DFT results

[PET-MAD-S 1.6 (machine-learned potential)] CsRbAuCl (R3m): volume = 41.5 Å³/atom
[DFT-PBEsol] LaBiO4 (C2/c): electron effective mass = 0.37 m_e